{"compound": "AlSn2Ge2TaO12", "space_group": "Cmm2", "system": "(010) surface", "method": "r²SCAN", "surface energy [J/m²]": 0.87}
{"compound": "AlLiP₂S₆", "space_group": "No. 163", "system": "gap: G0W0", "method": "MPB, on r2SCAN with the gap of G0W0 from r2SCAN", "shortest wavelength at which a waveguide's dispersion is anomalous [nm]": 570}
{"compound": "Mg2Ta2V2O9", "space_group": "P-3c1", "system": "temperature: 300", "method": "Boltzmann equation in r2SCAN", "mean width of the phonons, as a share of their frequency, at 300 K by the Boltzmann equation in r2SCAN [%]": 1.56, "share of the lattice thermal conductivity that is tunnelling between modes at 300 K by the Boltzmann equation in r2SCAN [%]": 4.51}
{"compound": "Ga₂Ni", "space_group": "No. 225", "system": "(210) surface plane, non-spin-polarized", "method": "PBEsol", "work function [eV]": 4.30}
{"compound": "Ga₃Rh", "space_group": "No. 63", "system": "spin-orbit: if heavy", "method": "anisotropic Eliashberg theory in r2SCAN", "superconducting temperature by anisotropic Eliashberg theory in r2SCAN, with any correction for spin-orbit coupling [K]": 1.7}
{"compound": "ordered ZnSnAs₁.₅P₀.₅", "space_group": "No. 5", "method": "AMSET without the carriers' screening of phonons (r2SCAN's bands fitted to HSE06's, with spin-orbit coupling)", "Seebeck coefficient with 10¹⁹ holes per cm³ at 900 K by AMSET [μV/K]": 430, "rate at which polar phonons scatter holes in the pure crystal at 900 K [per ps]": 42.4}
{"compound": "beta-O₂Te", "method": "Meep, on r2SCAN with the gap of HSE06", "efficiency of a flat lens's zone at 532 nm [%]": 44}
{"compound": "AlTe", "space_group": "P63/mmc", "system": "carriers: electrons", "method": "a thermal average over PBEsol's bands (fitted to HSE06's, with spin-orbit coupling)", "electrons' conductivity mass on HSE06's bands [mₑ]": 0.432}